Q: What does PBEsol give for MnFe4Al3 (P4/mmm) (+2% uniaxial strain along [001], other dimensions held)?
A: The largest on-site spin moment is 1.862 μB.

Q: What does AM05 give for La2Rh4PtBi3 (P-4m2)?
A: The DOS within ~0.2 eV of E_F is 0.487 states/eV per atom.